Crystal  Space group  Method  Remark  Excess enthalpy over a mechanical mixture of Fm-3m Mg2Ge and Fm-3m Mg2Si [meV per atom]
Mg8SiGe3  #221  PBE+D3  doubtful: it includes the strain energy of another functional's geometry  0.218